Calculated properties

crystal & case & method & remark & gallium-71 quadrupolar coupling C_Q [MHz] \\
\hline
In-Ga-O in the amorphous phase (In:Ga at. ratio 1:5) & Ga atom (bonded to 4 O at 1.78 to 1.86 Å), defect-free, quenched sample 3 & r2SCAN with semicore states & such values missed their lab check; a learned potential made the glass & -17.7 \\